First-principles data

With DFT-r2SCAN, we obtain for the (2-1-13) surface of Bi3K4SbO12 (R3) a surface formation energy of 0.82 J/m².

With DFT-r2SCAN, we obtain for the (112) surface of Re4V3Nb (I4/mmm) a surface formation energy of 3.60 J/m².

Calculations on the (112) surface of Ga4ZnBeIr6 (P4mm) with DFT-r2SCAN yield a surface formation energy of 1.94 J/m².

Calculations on the (110) surface of AlBeHgCuTe4 (Pc) with r2SCAN+rVV10 yield a surface formation energy of 0.35 J/m².

With DFT-r2SCAN, we obtain for the (012) surface of V2Si4O13 (P1) (remark: may be polar) a surface formation energy of 1.30 J/m².

With r2SCAN+rVV10, we obtain for the (211) surface of LuK3F6 (Ia-3) (remark: perhaps lowered by a distortion) a surface formation energy of 0.59 J/m².

With r2SCAN+rVV10, we obtain for the (001) surface of Y2BaTe4 (Pnma) a surface formation energy of 0.63 J/m².

With DFT-r2SCAN, we obtain for the (100) surface of lithium gadolinium molybdate (P2/c) (another cut) (remark: perhaps lowered by a distortion) a surface formation energy of 0.54 J/m².

With DFT-PBEsol, we obtain for the (170) surface of SnNiNd2 (Cmcm) (no spin) a surface formation energy of 0.96 J/m².

With DFT-r2SCAN, we obtain for the (221) surface of Sn7Pt4Mg (P-43m) a surface formation energy of 0.77 J/m².

Calculations on the (101) surface of Sn2Hf3O8 (P21/c) with DFT-r2SCAN (remark: perhaps lowered by a distortion) yield a surface formation energy of 1.18 J/m².

Calculations on the (001) surface of lead pyrotantalate (C2/c) with r2SCAN+rVV10 yield a surface formation energy of 0.90 J/m².

With DFT-r2SCAN, we obtain for the (10-10) surface of Rh12Ho2As7 (P-3) a surface formation energy of 1.50 J/m².

Calculations on the (10-10) surface of Co5Y (P6/mmm) with DFT-r2SCAN yield a surface formation energy of 1.88 J/m².

Calculations on the (100) surface of Mg2SeS (P-4m2) with DFT-r2SCAN yield a surface formation energy of 0.60 J/m².

Calculations on the (10-10) surface of Be3CaO4 (P-62c) with DFT-r2SCAN (remark: perhaps lowered by a distortion) yield a surface formation energy of 1.13 J/m².

With DFT-r2SCAN, we obtain for the (111) surface of SnCd9Mg26Te36 (P-4m2) a surface formation energy of 0.44 J/m².

Calculations on the (011) surface of ordered Sn0.5Ge0.5Te0.5Se0.25S0.25 (Pmc21) with r2SCAN+rVV10 yield a surface formation energy of 0.39 J/m².

Calculations on the (150) surface of Pb2CaS3 (Immm) with r2SCAN+rVV10 yield a surface formation energy of 0.50 J/m².

With DFT-r2SCAN, we obtain for the (010) surface of Cr2AgF7 (Pnma) (remark: may be polar) a surface formation energy of 1.21 J/m².

Calculations on the (112) surface of InAsO4 (Cmcm) with DFT-r2SCAN yield a surface formation energy of 0.69 J/m².

With r2SCAN+rVV10, we obtain for the (110) surface of VTa2O6 (P42/mnm) a surface formation energy of 1.37 J/m².

With r2SCAN+rVV10, we obtain for the (0001) surface of Nb20Sc4S41 (R3m) a surface formation energy of 0.13 J/m².

With DFT-r2SCAN, we obtain for the (10-11) surface of magnesium oxide (P63/mmc) a surface formation energy of 1.88 J/m². When MgO (phase not stated) is measured, the surface energy is 1.2 J/m² (single crystal, effective cleavage initiation energy, approximate mean, precracked and tested at 77 K, double-cantilever beam cleavage).

Calculations on the (02-1) surface of Zr5Mg2O12 (P1) with DFT-r2SCAN yield a surface formation energy of 1.11 J/m².

With r2SCAN+rVV10, we obtain for the (0001) surface of Bi6Na5Te12 (R-3m) a surface formation energy of 0.20 J/m².

Calculations on the (001) surface of PdCs8I6 (I4/mmm) with r2SCAN+rVV10 yield a surface formation energy of 0.24 J/m².

With DFT-r2SCAN, we obtain for the (021) surface of ScHf3N (Pmn21) a surface formation energy of 1.89 J/m².

With DFT-r2SCAN, we obtain for the (100) surface of A15 PtMo3 a surface formation energy of 2.89 J/m².

With DFT-r2SCAN, we obtain for the (100) surface of YGeBO5 (C2/c) a surface formation energy of 0.65 J/m².

With DFT-r2SCAN, we obtain for the (100) surface of Ti2Ni-type CoHf2 (no spin) a surface formation energy of 2.07 J/m².

Calculations on the (211) surface of Ga5Bi3O12 (Ia-3d) with DFT-r2SCAN yield a surface formation energy of 1.12 J/m².